We ran DFT (PBEsol) on SiGe (P3m1) (+2% biaxial strain in the (0001) plane) and found that its E_strain is 10.16 meV per atom and its average in-plane normal stress (+ tensile, − compressive) is 3.676 GPa.
When Ti4VCN4 (Immm) (-0.8% biaxial strain in the (001) plane) is calculated with GFN1-xTB (tight binding), the E_strain is 1.482 meV per atom and the average in-plane normal stress (+ tensile, − compressive) is -3.589 GPa.
We ran PET-OMat-S (machine-learned potential) on cesium monoxide (R-3m) (-3% biaxial strain in the (0001) plane, other dimensions held) and found that its E_strain is 5.366 meV per atom and its average in-plane normal stress (+ tensile, − compressive) is -0.782 GPa.
We ran PET-MAD-S 1.6 (machine-learned potential) on InGaAsBi (Pmm2) (+1.2% biaxial strain in the (100) plane) and found that its E_strain is 2.062 meV per atom and its average in-plane normal stress (+ tensile, − compressive) is 0.927 GPa.
We ran DFT (PBE) on chalcopyrite CuGaSe2 (I-42d) (+1% biaxial strain in the (001) plane) and found that its E_strain is 1.016 meV per atom and its average in-plane normal stress (+ tensile, − compressive) is 0.741 GPa.
We ran DFT (PBEsol) on Na2Nb3S6 (R32) (+2% uniaxial strain along [0001], other dimensions held) and found that its E_strain is 1.675 meV per atom and its tension-positive uniaxial stress is 1.724 GPa.
When Fe3Co2 (C2/m) (+1% biaxial strain in the (010) plane) is calculated with PET-OMat-S (machine-learned potential), the E_strain is 1.736 meV per atom and the average in-plane normal stress (+ tensile, − compressive) is 2.368 GPa.
When WMoS4 (P-6m2) (-1% biaxial strain in the (0001) plane) is calculated with rev-vdW-DF2, the E_strain is 3.232 meV per atom and the average in-plane normal stress (+ tensile, − compressive) is -2.938 GPa.
When BaAlBO3F2 (P-62c) (+1.5% uniaxial strain along [0001], other dimensions held) is calculated with PET-OMAD-S+D3(BJ) (machine-learned potential), the E_strain is 0.761 meV per atom and the tension-positive uniaxial stress is 1.374 GPa.
We ran DFT (PBEsol) on hexagonal chromium disilicide (-1.5% biaxial strain in the (0001) plane) and found that its E_strain is 7.832 meV per atom and its average in-plane normal stress (+ tensile, − compressive) is -7.409 GPa.
We ran DFT (r2SCAN) on monoclinic barium bismuth oxide (C2/m) (+0.5% biaxial strain in the (001) plane) and found that its E_strain is 0.373 meV per atom and its average in-plane normal stress (+ tensile, − compressive) is 0.921 GPa.
We ran MACE-MPA-0 (machine-learned potential) on In3PAsSb (Cm) (-1.2% biaxial strain in the (001) plane) and found that its E_strain is 1.851 meV per atom and its average in-plane normal stress (+ tensile, − compressive) is -0.814 GPa.
We ran DFT (PBEsol) on ScInGa2O6 (P-3m1) (-1% biaxial strain in the (10-10) plane) and found that its E_strain is 2.193 meV per atom and its average in-plane normal stress (+ tensile, − compressive) is -2.812 GPa.
When ZrWMo (Imma) (-0.5% biaxial strain in the (001) plane) is calculated with EAM (force field), the E_strain is 1.022 meV per atom and the average in-plane normal stress (+ tensile, − compressive) is -1.796 GPa.
We ran DFT (r2SCAN) on In4PAs3 (P-43m) (-0.8% uniaxial strain along [111]) and found that its E_strain is 0.567 meV per atom and its tension-positive uniaxial stress is -0.792 GPa.
When Sr3ZrTi2O9 (Cmmm) (-1.5% biaxial strain in the (001) plane) is calculated with MACE-MPA-0+D3(BJ) (machine-learned potential), the E_strain is 7.055 meV per atom and the average in-plane normal stress (+ tensile, − compressive) is -6.076 GPa.